CaFeIrP2 (I-4m2), Sb substituting for P, 1 in 10 by HSE06 (remark: doubtful: it relaxed to a cell whose proportions differ from the given one's by over 8%) -> density of states within about 0.4 eV of the Fermi level 0.222 states/eV per atom
Ti4GaC2Se (P-6m2), (11-20) surface, 6.3 Å film by HSE06 (remark: doubtful: it includes the strain energy of another functional's geometry) -> surface energy 2.21 J/m2
tetragonal MgAl2Se4 (I-4), neutral Al vacancy defect (site 1 of 2), periodic cell with 35 atoms by r²SCAN -> net spin moment of the cell 1 μB, largest spin moment on one atom 0.269 μB
tetragonal MgMnP(100) (P4/nmm), film 5.6 angstroms in thickness by r²SCAN -> net moment 1.25 μB/atom
tetragonal RuCuCo2Al4 (I4/mmm), neutral Cu on the Ru site, 32-atom supercell, elemental reference states by PET-OMAD-S (machine-learned potential) -> defect formation energy 0.92 eV
orthorhombic Zr4CO (Pnc2), neutral O self-interstitial, periodic cell with 24 atoms by HSE06 -> density of states within about 0.4 eV of the Fermi level 0.459 states/eV per atom
trigonal In2Al6AsSb7 (P3m1), Sn-on-Sb substitution (site 6 of 7), sublattice concentration 1/28 by r2SCAN+rVV10 (remark: doubtful: the moment doesn't fit the electron count, so bands are partly filled on this k-mesh) -> net spin moment of the cell 0.556 μB, largest spin moment on one atom 0.057 μB
trigonal Fe6Co5Ni (P-3m1) by PBEsol -> lowest optical phonon at the zone centre (negative if imaginary) 87.28 cm⁻¹
ScMo2Al4 (I4/mmm), (101) surface, 16.5 Å film by r²SCAN -> theoretical band gap 0.00 eV
tetragonal AgGaAl5 (P4/mmm) by r²SCAN -> lattice constant a 3.949 Å, lattice constant c 7.828 Å
TiS (P63/mmc), (11-20) surface, 8.0 Å film by r²SCAN -> surface energy 1.28 J/m2
trigonal Hf3ZrS2Se6 (P3m1), Br-on-S substitution (site 1 of 2), sublattice concentration 1/8 by MACE-MPA-0+D3(BJ) (machine-learned potential) -> substitution energy 0.19 eV
cubic Ti3TaN (Pm-3m), neutral Ti vacancy defect, 40-atom supercell, elemental reference states by r2SCAN+D3(BJ) -> defect formation energy 4.69 eV
CdHg3Te4 (R3m), (11-20) surface, 9.2 Å film by LDA (remark: doubtful: it includes the strain energy of another functional's geometry) -> surface energy 0.38 J/m2
tetragonal Sr2Pt4PdGa3 (P-4m2), neutral Sr vacancy defect, periodic cell with 30 atoms by r2SCAN+SOC -> density of states within about 0.4 eV of the Fermi level 0.376 states/eV per atom
monoclinic TaMo2Si6(100) (C2/m), film 5.9 angstroms in thickness by PBEsol -> theoretical band gap 0.00 eV